We ran r²SCAN on LaHo₂Ni₂ in C2/m and found that its volumetric mass density is 8.45 g/cm3 and its electronic DOS g(EF) is 0.911 per eV per atom.
We ran r²SCAN on Pb2HgCdF8 in P4/mmm and found that its volumetric mass density is 7.95 g/cm3, its decomposition energy ΔEd (compound minus competing phases) is 12 meV per atom and its cohesive energy is 3.48 eV atom⁻¹.
When GdBrCl₂ in P2₁/m is calculated with r2SCAN+rVV10, the volumetric mass density is 5.05 g/cm3, the decomposition energy ΔEd (compound minus competing phases) is 5 meV per atom and the cohesive energy is 4.59 eV atom⁻¹.
We ran PBEsol on CaAl₂Si₂ in P3̄m1 and found that its volumetric mass density is 2.42 g/cm3 and its electronic DOS g(EF) is 0.15 per eV per atom.
When UNiGa5 in P4/mmm is calculated with r²SCAN, the volumetric mass density is 8.86 g/cm3, the decomposition energy ΔEd (compound minus competing phases) is -17 meV per atom, the cohesive energy is 3.88 eV atom⁻¹ and the electronic DOS g(EF) is 0.48 per eV per atom.
We ran PBE on AcNi₂ in P6/mmm and found that its volumetric mass density is 9.12 g/cm3, its decomposition energy ΔEd (compound minus competing phases) is -42 meV per atom, its cohesive energy is 4.67 eV atom⁻¹ and its electronic DOS g(EF) is 1.28 per eV per atom.
When Mg₃NiSi₂ in Pmn2₁ is calculated with r²SCAN, the volumetric mass density is 3.17 g/cm3, the cohesive energy is 3.36 eV atom⁻¹ and the electronic DOS g(EF) is 0.252 per eV per atom.
When LaFeGe₃ in I4mm is calculated with PBE, the volumetric mass density is 7.18 g/cm3, the decomposition energy ΔEd (compound minus competing phases) is -59 meV per atom, the cohesive energy is 4.60 eV atom⁻¹ and the electronic DOS g(EF) is 0.52 per eV per atom.
When SrOsO5 in P21/c is calculated with r2SCAN+rVV10, the volumetric mass density is 5.35 g/cm3, the decomposition energy ΔEd (compound minus competing phases) is 64 meV per atom and the cohesive energy is 5.23 eV atom⁻¹.
We ran r2SCAN+rVV10 on thorium monotelluride in Pm3̄m and found that its volumetric mass density is 10.50 g/cm3, its decomposition energy ΔEd (compound minus competing phases) is -93 meV per atom, its cohesive energy is 5.71 eV atom⁻¹ and its electronic DOS g(EF) is 0.42 per eV per atom. In experiments on ThTe (Pm-3m), the density is 10.63 g/cm³ (CsCl type, X-ray density).
We ran r²SCAN on CaLa in P4/mmm and found that its volumetric mass density is 3.70 g/cm3, its decomposition energy ΔEd (compound minus competing phases) is 117 meV per atom, its cohesive energy is 2.89 eV atom⁻¹ and its electronic DOS g(EF) is 1.54 per eV per atom.
When CeOs₂B₂ in I4/mmm is calculated with r²SCAN, the volumetric mass density is 11.76 g/cm3, the decomposition energy ΔEd (compound minus competing phases) is 121 meV per atom, the cohesive energy is 6.93 eV atom⁻¹ and the electronic DOS g(EF) is 0.91 per eV per atom.